Calculated properties

We ran DFT-HSE06 on a pair made of N replacing O and Ta replacing Hf (N_O–Ta_Hf) in monoclinic HfO2 [P2_1/c] (charge +1, spin 1/2, on the O site with 3 Hf at a mean 2.08 Å, about C1 symmetry, nucleus: Hf with 6 O at 2.03 to 2.24 Å and 1 N at 2.22 Å, 2.22 Å from the atom with the most spin) (remark: hardly checked against measurements for such a metal; this charge is never the stable one; the isotropic part lacks core polarization) and found that its ¹⁷⁷Hf isotropic hyperfine parameter a_iso is -15.9 MHz and its ¹⁷⁷Hf anisotropic hyperfine parameter b (A∥ = a + 2b) is -0.61 MHz.